DFT results

crystal  system  theory  remark  initial-state chemical shift of the O 1s binding energy from its mean in the defect-free film [eV]  change in the atom's initial-state O 1s binding energy on introducing the defect [eV]
amorphous InGaZnO4 generated with a cooling rate of 3 K/ps  O atom (bonded to 2 In and 2 Ga; 2.84 Å from the defect) at an O vacancy holding one H (charge -1; as H on metal; the missing O was bonded to 3 In; nearest metals In at 1.9 Å, In at 1.9 Å, In at 2.0 Å, Zn at 2.9 Å and Ga at 3.5 Å)  r2SCAN meta-GGA  not checked against measurements; a learned potential made the glass; metals trap two of the electrons, and in HSE06 such forms are almost never as stable as charge +1; includes a lasting rearrangement of the glass; without the cell's charged background, about 0.2 eV higher per unit of positive charge; with the core hole its sign may differ  0.39  -0.10